## Ni<sub>7</sub>Au (#225), applied [110]–[001] shear of +4.5%
PBEsol results
total magnetic moment per atom: 0.50 Bohr magnetons per atom